crystal & space group & case & functional & remark & surface energy [J/m2] \\
\hline
Pu$_{2}$Rh$_{2}$In (100) & P4/mbm, no. 127 & 11.1 Å slab & DFT (PBEsol) & - & 1.51 \\
ZnInNO (100) & Pca2$_{1}$, no. 29 & 8.8 Å slab & DFT (PBEsol) & - & 1.14 \\
Ti$_{3}$Cu$_{2}$Al$_{4}$ (010) & C2/m, no. 12 & 6.4 Å slab & AM05 & doubtful: it includes the strain energy of another functional's geometry & 2.04 \\
SrAu$_{2}$Sn$_{2}$ (100) & P2$_{1}$/m, no. 11 & 9.5 Å slab & DFT (PBEsol) & - & 0.71 \\
CaBe$_{2}$N$_{2}$ (100) & I4/mcm, no. 140 & 5.5 Å slab & DFT (PBEsol) & - & 2.38 \\
Bi2Pd & Fm-3m & (110) surface, 14.3 Å film & DFT (r2SCAN) & - & 0.56 \\
Y$_{2}$PdGa (110) & Fm-3m, no. 225 & 12.4 Å slab & rMS-RPBEl & doubtful: it includes the strain energy of another functional's geometry & 0.99 \\
ScZr$_{2}$Fe (100) & Pnma, no. 62 & 9.4 Å slab & DFT (r2SCAN) & - & 1.77 \\
Zr$_{6}$PtPd (100) & I4/mmm, no. 139 & 7.0 Å slab & hybrid DFT (HSE06) & doubtful: it includes the strain energy of another functional's geometry & 1.70 \\
YScN$_{2}$ (110) & I4$_{1}$/amd, no. 141 & 16.6 Å slab & AM05 & doubtful: it includes the strain energy of another functional's geometry & 2.30 \\
MgLa$_{2}$Al (110) & P4/mmm, no. 123 & 10.7 Å slab & DFT (PBEsol) & - & 0.91 \\
ScV$_{4}$Ru$_{5}$ (110) & P4/mmm, no. 123 & 8.5 Å slab & HISS & doubtful: it includes the strain energy of another functional's geometry & 2.34 \\
BaPd$_{2}$Al$_{5}$ (010) & Immm, no. 71 & 11.0 Å slab & hybrid DFT (HSE06) & doubtful: it includes the strain energy of another functional's geometry & 1.17 \\
SrRhPdP2 & I-4m2 & (100) surface, 6.2 Å film & DFT (PBEsol) & - & 1.01 \\
U$_{2}$Co$_{2}$In (100) & P4/mbm, no. 127 & 7.3 Å slab & MACE-MPA-0 (machine-learned potential) & - & 1.61 \\
FePTe (001) & P2$_{1}$/c, no. 14 & 5.5 Å slab & DFT (r2SCAN) & - & 0.88 \\
MnCu$_{3}$Al$_{4}$ (110) & P4/mmm, no. 123 & 8.2 Å slab & DFT (PBEsol) & - & 1.34 \\
PdIn & C2/m & (100) surface, 6.6 Å film & DFT (PBEsol) & - & 1.50 \\
Hf$_{5}$In$_{3}$ (110) & P4/mmm, no. 123 & 10.9 Å slab & r²SCAN+D3(BJ) & doubtful: it includes the strain energy of another functional's geometry & 1.88 \\
NbCo4Al5 & P4/mmm & (110) surface, 4.0 Å film & hybrid DFT (HSE06) & doubtful: it includes the strain energy of another functional's geometry & 2.38 \\
CoCuSn$_{2}$ (11-20) & P-6m2, no. 187 & 8.0 Å slab & hybrid DFT (HSE06) & doubtful: it includes the strain energy of another functional's geometry & 0.52 \\
W$_{8}$Mo (110) & I4/mmm, no. 139 & 13.4 Å slab & EAM (force field) & - & 2.60 \\
Fr2NaInF6 & Fm-3m & (110) surface, 9.5 Å film & HISS & doubtful: it includes the strain energy of another functional's geometry & 0.32 \\
LaScGa$_{2}$ (110) & Fm-3m, no. 225 & 12.5 Å slab & HISS & doubtful: it includes the strain energy of another functional's geometry & 1.00 \\